{"formula": "CH2 bound to hydroxylated monoclinic ZrO2(-111), areal density of bridging OH 4.5/nm²", "case": "not dissociated, surface concentration 0.75E14 cm-2", "xc": "r2SCAN+rVV10", "remark": "not checked against measurements", "E_slab+ads − E_slab − E_ads,free [eV]": -2.52}
{"formula": "gas-phase dissociative ionization e⁻ + SiH2(OiPr) → SiH(OiPr)⁺ + H + 2 e⁻", "xc": "B2GP-PLYP-D3(BJ)//ωB97X-D3(BJ)", "remark": "not checked against measurements", "thermodynamic energy threshold E_thr at 0 K [eV]": 10.36}
{"formula": "bare amorphous InGaZnO4", "case": "reaction AlMe2* → AlMe* + Me* (further dissociation; following AlMe3 → AlMe2* + Me*; the grafted Al is bonded to two O of the surface), slab model with a 1.16 nm² lateral cell", "xc": "ωB97M-V//r2SCAN+rVV10", "remark": "not checked against measurements; one patch of a glass that a learned potential made", "energy change of the reaction [eV]": -0.56}
{"formula": "reaction Mo(CH2CHCH2)Cp(CO)* → Mo(CH2CHCH2)(CO)* + (Cp)* on Mo(321)", "xc": "rev-vdW-DF2", "remark": "the saddle is mainly another motion than the bond's breaking", "r(Mo···C) of the scissile bond in the transition structure [angstrom]": 2.81, "abs(ν_imag) at the TS, rigid slab [1/cm]": 82, "net QTAIM charge on the adsorbate in the transition state [e]": -2.79, "ZPVE correction to the forward barrier height [eV]": -0.02}
{"formula": "the gas-phase reaction Al(C2H5)2(CH3O) → AlH(C2H5)2 + HCHO", "xc": "CCSD(T)//PBE0-D3(BJ)", "remark": "not checked against measurements", "molar reaction enthalpy at 298 K [kJ/mol]": 224.1}
{"formula": "the gas-phase dissociative ionization e⁻ + Hacac → acac⁺ (rearranged) + H + 2 e⁻", "case": "parent molecule: acetylacetone (enol), acac: the neutral radical of the acetylacetonato ligand", "xc": "CCSD(T)//ωB97X-D3(BJ)", "thermodynamic energy threshold E_thr at 0 K [eV]": 12.42}
{"formula": "Si", "sg": "Fd-3m", "case": "Mo interstitial at the 90° Shockley partial dislocation, Burgers vector 1/6⟨112⟩, line along ⟨110⟩, glide plane (111), core structure: glide set, with the double-period reconstruction, one defect per 15.4 Å of line", "xc": "r2SCAN", "remark": "not checked against measurements", "charge transition level ε(+1/0) in the bulk, relative to the VBM [eV]": 0.08}
{"formula": "the transition state of the gas-phase addition MoOCl4 + HI → Mo(OH)Cl4I", "case": "singlet path", "xc": "ωB97X-D3(BJ)", "abs(ν_imag) [1/cm]": 1468, "net Hirshfeld charge on the first reactant moiety [e]": -0.03}
{"formula": "solid In2(C2H7N2)2(Me)4 (C2H7N2 has SMILES CN(C)[NH-])", "case": "molecular crystal, SG P-1, 1 f.u./primitive cell, hypothetical structure modeled on the Ga analog", "xc": "rev-vdW-DF2", "remark": "the real compound may be bridged, and far less volatile", "mean bond length ⟨d(In–C)⟩ [angstrom]": 2.176, "mean bond length ⟨d(In–N)⟩ [angstrom]": 2.259, "shortest C···H contact between neighbouring molecules [angstrom]": 2.84, "shortest intermolecular carbon–carbon contact distance [angstrom]": 3.46, "shortest intermolecular hydrogen–hydrogen contact distance [angstrom]": 2.34, "shortest In···C contact between neighbouring molecules [angstrom]": 4.35}
{"formula": "4H-SiC", "sg": "P63mc", "case": "Os on Si's site, in its lowest form at each charge", "xc": "HSE06", "remark": "not checked against measurements", "formation energy relative to the unstrained crystal at -1.5% hydrostatic volume strain, charge -1, Fermi energy at the valence band edge [meV]": 149, "formation energy relative to the unstrained crystal at +1.5% hydrostatic volume strain, charge -1, Fermi energy at the valence band edge [meV]": -144, "strain-induced shift in formation energy under -2% in-plane biaxial strain on (001), q = -1, E_F = E_VBM [meV]": 189, "strain-induced shift in formation energy under +2% in-plane biaxial strain on (001), q = -1, E_F = E_VBM [meV]": -366, "ΔE_form (-1% strain, uniaxial stress ∥ [100], q = -1, E_F at VBM, most stable orientation) [meV]": -16, "ΔE_form (+1% strain, uniaxial stress ∥ [100], q = -1, E_F at VBM, most stable orientation) [meV]": -92}
{"formula": "an isolated pair of neutral Ar and Sb atoms", "case": "lowest electronic state found, spin-unrestricted", "xc": "scalar-relativistic MP2", "remark": "unlike r2SCAN's", "number of unpaired electrons (n_α − n_β) at r = 2.4 Å": 3}
{"formula": "B4 ZnO", "case": "Au-for-Zn substitution, orientationally averaged, 1×10²⁰ cm⁻³ defects in the -1 charge state, Au displaced from the lattice site on relaxation, without phonon–carrier scattering", "xc": "r2SCAN + T-matrix and Boltzmann transport", "remark": "this method missed its lab check on dopants that give free carriers; the defect's scattering is probably a little low", "lattice thermal conductivity at 300 K with defect scattering from force-constant changes only [W/m·K]": 31.1}
{"formula": "a random hcp Ru0.917Al0.083 alloy", "xc": "r2SCAN", "remark": "this method probably overstates the magnetism", "lattice parameter a [angstrom]": 2.701, "lattice constant c [Å]": 4.288, "average Al-Al nearest-neighbor distance [angstrom]": 2.735, "average aluminum-ruthenium bond length [angstrom]": 2.688, "average Ru-Ru nearest-neighbor distance [angstrom]": 2.674}
{"formula": "adsorbate-free Rh(111)", "case": "reaction MoF6 → MoF5* + F* (dissociative adsorption), slab model with a 0.99 nm² lateral cell", "xc": "r2SCAN+rVV10", "remark": "r2SCAN+rVV10's magnetism here may be an artefact", "R(Mo-F) in the transition-state geometry, bond broken [angstrom]": 2.61, "lower bound on ν_imag at the transition state [1/cm]": 82}
{"formula": "Al3Ta", "sg": "I4/mmm", "case": "Ta-site vacancy, Al3Ti-type structure", "xc": "PBEsol + dilute-defect thermodynamics", "remark": "not checked against measurements", "effective energy of formation of the defect at low temperature, stoichiometric crystal [eV]": 1.29}
{"formula": "gaseous BMe2(OCH2CF3)", "case": "name: dimethyl(2,2,2-trifluoroethoxy)borane", "xc": "binary-encounter-Bethe (BEB) theory on Hartree-Fock orbitals with an ωB97M-V threshold", "remark": "not checked against measurements", "12 eV total electron ionisation (EI) cross-section [Å²]": 0.112, "15 eV total electron ionisation (EI) cross-section [Å²]": 0.586, "20 eV total electron ionisation (EI) cross-section [Å²]": 2.90, "30 eV total electron ionisation (EI) cross-section [Å²]": 7.62, "50 eV total electron ionisation (EI) cross-section [Å²]": 12.5, "70 eV total electron ionisation (EI) cross-section [Å²]": 14.2}